Calculated properties

Calculations on AlGaN2 (P3m1) (-1.5% biaxial strain in the (0001) plane) with PBEsol yield an ε⊥ (normal to the (0001) plane) of 0.779 %.